First-principles data

| compound | space group | system | functional | remark | result |
|---|---|---|---|---|---|
| SrCaSnPbTe4 | P2/m | - | WC | - | calculated smallest direct gap 1.205 eV |
| Mg2RuFeO6 | R3 | R3 configuration, 100% heteroatomic pairs | MGGAC | doubtful: the result may owe much to the strain of another method's geometry | net magnetic moment 0.8 μB/atom |